Nb5Te (space group Cmmm), (010) surface, 13.7 Å film by r²SCAN -> E_surf 2.88 J m⁻²
La3Co3Sb(0001) surface (space group #176), d_slab = 8.5 Å by r²SCAN (remark: doubtful) -> E_surf 1.13 J m⁻²
Mg4Pd3Au(11-20) surface (space group #166), d_slab = 11.2 Å by GAM (remark: doubtful: it includes the strain energy of another functional's geometry) -> E_surf 1.11 J m⁻²
Ni3Au2CuSn6(10-10) surface (space group #162), d_slab = 6.1 Å by r²SCAN+rVV10 -> E_surf 1.24 J m⁻²
MnNiCu2 (space group I4/mmm), (100) surface, 7.0 Å film by HSE (remark: doubtful: it includes the strain energy of another functional's geometry) -> E_surf 1.51 J m⁻²
AgCu2GaS4(010) surface (space group #31), d_slab = 12.7 Å by HSE (remark: doubtful: it includes the strain energy of another functional's geometry) -> E_surf 0.43 J m⁻²
Ca2MgPd2(100) surface (space group #71), d_slab = 8.6 Å by r²SCAN -> E_surf 0.94 J m⁻²
Cu2P(111) surface (space group #225), d_slab = 9.4 Å by LDA (remark: doubtful: it includes the strain energy of another functional's geometry) -> E_surf 0.95 J m⁻²
Mg3HfTi2N6(010) surface (space group #12), d_slab = 9.2 Å by r²SCAN+SOC (remark: doubtful: it includes the strain energy of another functional's geometry) -> E_surf 2.52 J m⁻²
Gd2S3-type Y2O3(001) surface (space group #62), d_slab = 6.4 Å by CHGNet 0.3.0 (machine-learned potential) -> E_surf 0.95 J m⁻²; vs expt.: Y2O3 (cubic, Ia-3): mean surface energy = 1.66 J/m² (surface enthalpy)
Rh3Si (space group I4/mcm), (101) surface, 10.8 Å film by HSEsol (remark: doubtful: it includes the strain energy of another functional's geometry) -> E_surf 2.37 J m⁻²
Nb5VW4(110) surface (space group #123), d_slab = 9.0 Å by r²SCAN -> E_surf 2.73 J m⁻²
Ga5PAs2Sb2 (space group I-4m2), (100) surface, 6.2 Å film by SevenNet-0 (machine-learned potential) -> E_surf 0.45 J m⁻²
MgAg3(0001) surface (space group #194), d_slab = 9.5 Å by r²SCAN (remark: doubtful: the k-mesh, or the interpolation on it, may be too coarse) -> E_surf 0.91 J m⁻²
TaMnGe(10-10) surface (space group #189), d_slab = 16.7 Å by r²SCAN (remark: doubtful) -> E_surf 2.25 J m⁻²
In2SnO5(001) surface (space group #63), d_slab = 5.2 Å by r²SCAN+rVV10 -> E_surf 1.57 J m⁻²